formula	space group	case	theory	remark	result
fcc Li	-	r2SCAN lattice parameters and atomic positions	r2SCAN + Boltzmann transport with a constant mean free path	this method missed its lab check	nH(295 K) from the magnitude of the mean Hall coefficient 5.09 ×10²² cm⁻³; μH/λ at 295 K (mean free path λ in nm) 1.27 cm²/Vs
gas-phase ion-pair formation e⁻ + GaMe2(AsH3) → GaMe(AsH3)⁺ + CH3⁻ + e⁻	-	-	ωB97M-V//ωB97X-D3(BJ)	not checked against measurements	thermodynamic energy threshold E_thr at 0 K 8.49 eV
H/GaN(0001), with the reaction site excluded from the H coverage	-	reaction NH2* + H* → NH* + H2(g) (elimination from an adsorbed fragment; the group's H leaves with the other site's H) at two neighbouring top atoms (Ga-NH2 and Ga-H), fractional H surface coverage 0.75, slab supercell with 1.05 nm² surface area per side	r2SCAN+rVV10	the surface rearranged as it relaxed	ΔE_ZPE of activation -0.15 eV; ZPE contribution to the reaction energy, taken to the separated products -0.26 eV
low-density amorphous InGaZnO4 (4.75 g/cm³)	-	O atom (bonded to 2 In, 1 Ga and 1 Zn; 2.91 Å from the defect) at an O vacancy (charge 0; the missing O was bonded to 3 In and 1 Ga; nearest metals In at 1.6 Å, In at 2.2 Å, In at 2.5 Å, Ga at 2.6 Å and Zn at 3.4 Å)	r2SCAN meta-GGA	such values missed their lab check; a learned potential made the glass	C_Q(¹⁷O) 1.00 MHz; asymmetry parameter η of the electric field gradient tensor 0.64
tetragonal GeO2	-	interstitial arsenic atom	r2SCAN with HSE06 band edges	a lower state may be missing	ZPL energy for hole capture by the +1 charge state 2.92 eV; reorganization energy for hole capture by the q = +1 defect 1.32 eV; average vibrational quantum for hole capture by a center of charge +1 59 meV; lower bound on the HR factor for hole capture at charge +1 22.5; classical barrier for nonradiative hole capture in charge state +1 0.48 eV; FWHM at 300 K of the luminescence from hole capture by a centre of charge +1 0.73 eV
bare Ru(0001)	-	reaction [C4H9S]* + HfCp(NMe2)3 → NMe2* + [C4H9S]Hf(C5H5)(NMe2)2 (HfCp(NMe2)3 = (cyclopentadienyl)tris(dimethylamido)hafnium) at a full inhibitor layer of butanethiol (bound by BuSH → C4H9S* + ½ H2; 5.7 per nm²), 1.57 nm² cell	optB88-vdW//r2SCAN+rVV10	not checked against measurements; a structure isn't fully relaxed; a surface atom is drawn up, over an unknown barrier; an inhibitor lifts off the surface, over an unknown barrier; from a constrained structure, not a true saddle	transition-state energy referenced to the reactants at infinite separation 5.30 eV; surface reaction barrier starting from the adsorbed state 6.20 eV
antipolar Pbca phase of HfO2 with 6.25% Si substitution on the cation sublattice	-	coherent with the (111) plane of the polar phase at -2% biaxial strain, in its own most stable orientation, one SQS supercell (Hf30Si2O64)	r2SCAN meta-GGA	not checked against measurements	smallest pseudocubic lattice constant 4.972 Å; middle pseudocubic lattice parameter 5.023 Å; longest pseudocubic lattice parameter 5.186 Å
alpha-quartz SiO2	-	silicon-site gallium next to an interstitial hydrogen atom, total spin moment of 1 μB in the -1 charge state and 0 μB in the -2 charge state, with a metastable structure in the -2 charge state	HISS	it has rearranged away from the named sites; one charge is never the lowest (negative U); the pair isn't bound at some charges	mass-weighted lattice relaxation ΔQ between the -1 and -2 charge states 7.59 amu^½ Å; ΔR_max between charge states -1 and -2 0.55 Å
the reaction SiCl2F2* → SiClF2* + Cl* on Si-terminated tetragonal WSi2(112)	-	-	RPBE//rev-vdW-DF2	the saddle is mainly another motion than the bond's breaking	apparent activation energy relative to the gas-phase reactant 0.84 eV
Mg and Mo co-doped wurtzite GaN (25% and 8.33% of cation sites, respectively)	-	relaxed lattice parameters and positions (zero stress), one Ga32Mg12Mo4N48 SQS, no configurational averaging	r2SCAN meta-GGA	the same calculation in HSE06 missed its lab check	computed E_gap (counting any defect levels) 0.47 eV
bare W(110) slab	-	surface W atom (bonded to 10 W, and to 2 C of the adsorbate; level with the adsorbate-free surface's top heavy atom; one of 2 alike) beside reacted hexafluorobutadiene (split into 3 × F (on W) and C4F3 (on W)), coverage 0.88 × 10¹⁴ cm⁻²	r2SCAN+rVV10	other products may be lower	shortest W-W bond distance 2.64 Å; maximum bond distance r_max(W–W) 3.17 Å; shortest W–C bond length to the adsorbate 2.16 Å; longest W–C bond length to the adsorbate 2.25 Å
gaseous AlMe2Br⁻	-	doublet, anion of: bromodimethylaluminium	ωB97X-D3(BJ)	-	Al(center)–C(ligand) distance 2.002 Å; Al–Br distance 2.424 Å; ∠Br–Al–C 106 degrees; angle subtended at Al by two C atoms 112 degrees
the gas-phase reaction Ga(NHtBu)3 → Ga(NHtBu)2 + NHtBu	-	-	PBE0-D3(BJ)	not checked against measurements	reaction enthalpy for bond cleavage at 298 K 326.6 kJ mol⁻¹; ΔrS(298 K, 1 bar) 210 J/(mol K)
amorphous indium gallium zinc oxide with an atomic ratio of In:Ga:Zn = 1:3:6	-	Zn atom (bonded to 4 O at 1.94 to 2.06 Å), defect-free quenched configuration #2	r2SCAN meta-GGA	such values missed their lab check; a learned potential made the glass	C_Q(⁶⁷Zn) 30.3 MHz; asymmetry parameter η of the electric field gradient tensor 0.29
gas-phase reaction Si(NMe2)3(acac) → Si(NMe2)3 + acac	-	acac: acetylacetonato	CCSD(T)//PBE0-D3(BJ)	not checked against measurements	reaction enthalpy for bond cleavage at 298 K 427.7 kJ mol⁻¹
β-Si3N4(10-10) slab terminated by 4.5 NH2 and 4.5 NH per square nanometer of surface	-	C atom (in C6H18HfN3; bonded to 3 H and N; one of 6 alike) of the adsorbed product of the step N-H* + Hf(NMe2)4 → N-Hf(NMe2)3* + HNMe2, coverage 0.76 × 10¹⁴ cm⁻²	PBEsol ΔSCF on r2SCAN+rVV10 geometries	not checked against measurements; the product may have lower forms	C 1s binding energy shift relative to C bonded to 3 H and one N in gas-phase TDMAH -1.54 eV
diamond cubic Si	-	nickel at a substitutional site, μ_tot(q = -1) = 1 μB, μ_tot(q = -2) = 2 μB	HISS	the spin is unsure; the carrier changes its orbital on the way; such barriers missed their lab check, and real ones can be far lower	classical electron trapping barrier from configuration-coordinate potential energy curves, defect charge -1 before capture 0.05 eV; Marcus barrier for electron capture in charge state -1 0.05 eV; Marcus activation energy for hole capture by the defect in charge state -2 1.85 eV
Cu	Fm-3m	suspended (110)-oriented film, 0.88 nm in thickness,, at 300 K, for charge transport in the [001] direction in a slab of 7 atomic planes	RPBE on rescaled r2SCAN geometries	not checked against measurements	ballistic conductance per unit width 10.8 G₀/nm; conductance per unit cross-section in the ballistic limit 0.918 ×10¹⁵ S/m²; area-normalized ballistic conductance relative to bulk 0.873; conductivity relative to bulk at the same constant relaxation time 0.779
NH2(a) → NH(a) + H(a) on Al3Sc(111)-Al/Sc	-	-	RPBE//rev-vdW-DF2	-	activation barrier relative to the adsorbed reactant 1.08 eV
solid Y(C12H19N2)(C5H5)2 (C12H19N2 has SMILES CC(C)N=C([N-]C(C)C)C1=CC=CC1)	-	crystalline molecular solid, P21/c symmetry, primitive-cell Z = 4	rev-vdW-DF2	-	mean bond length ⟨d(Y–N)⟩ 2.332 Å; mean bond length ⟨d(Y–C)⟩ 2.655 Å; shortest non-bonded C...H distance between molecules 2.67 Å; shortest intermolecular hydrogen–hydrogen contact distance 2.22 Å; shortest intermolecular carbon–carbon contact distance 3.57 Å
BAs	F-43m	interstitial hydrogen at a coherent (111) twin boundary, rotational twin, defect charge q = +1	HSE06 on r2SCAN geometries	not checked against measurements	minimum segregation energy over sites in the planar fault, for the side of the polar fault on which the defect has the lower energy, negative if bound to the fault -0.068 eV
amorphous indium gallium zinc oxide with an atomic ratio of In:Ga:Zn = 1:2:1	-	O atom (bonded to 3 Ga; 3.84 Å from the defect) at interstitial H (charge -1; as a hydroxyl; nearest metals Ga at 2.3 Å, In at 2.4 Å, Ga at 2.6 Å, Zn at 2.6 Å and In at 2.6 Å)	HSE06 on r2SCAN geometries	such values missed their lab check; a learned potential made the glass; metals trap two of the electrons, and in HSE06 such forms are almost never as stable as charge +1; includes a lasting rearrangement of the glass	C_Q(¹⁷O) 4.55 MHz
the gas-phase dissociative electron attachment e⁻ + SiMe(SiH3) → SiMe⁻ + SiH3	-	-	CCSD(T)//ωB97X-D3(BJ)	not checked against measurements	thermodynamic energy threshold E_thr at 0 K 1.73 eV
baddeleyite (ZrO2)	-	zirconium-site osmium, charge-state-specific ground-state geometry	DD-r2SCAN	not checked against measurements	relaxation volume in charge state +1 with the Fermi level at the valence band maximum -1.8 Å³; Ω_rel for q = +1 with EF at the conduction-band minimum -1.5 Å³
surface-bound Ta(CO)2 on silicon-terminated TaSi2(10-12)	-	-	rev-vdW-DF2	-	adsorbate net charge from Bader charge analysis 0.38 e; adsorbate-induced work function change, one adsorbate per 1.53 nm² 0.14 eV; highest harmonic wavenumber of the adsorbate 1964 cm⁻¹
bcc Mo(110)/melt-quenched TaN/bcc Mo(110) junction with a TaN thickness of about 20 Å	-	energetically most favorable of 3 small supercell samples, bottom-to-top layer order, in-plane alignment with close-packed rows parallel	RPBE	the same calculation in r2SCAN missed its lab check; a learned potential made the glass	rigid work of separation at the weakest rigid cut 3.38 J m-2; relaxed W_sep, weakest rigid-cut plane 2.33 J m-2; W_sep (rigid), lower Mo to TaN 4.45 J m-2; rigid work of separation between the TaN and the upper Mo 5.07 J m-2
electron-induced dipolar dissociation of gaseous InCl(OH)2 into InCl(OH)⁺ and OH⁻	-	-	CCSD(T)//ωB97X-D3(BJ)	not checked against measurements	thermodynamic energy threshold E_thr at 0 K 9.73 eV
Hf(NH3)CpCl adsorbed on Hf/N-terminated HfN(100)	-	-	rev-vdW-DF2	the program warned about an electronic state	adsorbate net charge from Bader charge analysis -0.15 e; adsorbate-induced work function change, one adsorbate per 1.03 nm² -0.10 eV; highest harmonic wavenumber of the adsorbate 3436 cm⁻¹
elementary step CH3CO* + * → CH2CO* + H* on CoSi2(111) with Si termination	-	-	RPBE//rev-vdW-DF2	-	activation barrier relative to the adsorbed reactant 1.40 eV
the gas-phase dissociative ionization e⁻ + PbF4 → PbF3⁺ + F + 2 e⁻	-	-	PBE0-D3(BJ)//ωB97X-D3(BJ)	not checked against measurements	thermodynamic energy threshold E_thr at 0 K 13.80 eV
the reaction CH3CH(CH2)OH* → CH3CH(CH)OH* + H* on Rh(111)	-	-	rev-vdW-DF2	not checked against measurements	reaction energy relative to isolated adsorbed species, without coadsorbate interactions -0.20 eV
second transition state in the aqueous cleavage of the Ge-H bond of Ge(GeH3)2F-H (a cluster model of germanium) by HF	-	3 further explicit waters, etchant at 1 mol/L, associative path; at this point: Ge-H breaks and H transfer	B3LYP-D4/C-PCM	-	Ge–H distance to the leaving group 1.884 Å; magnitude of the imaginary wavenumber 1037 cm⁻¹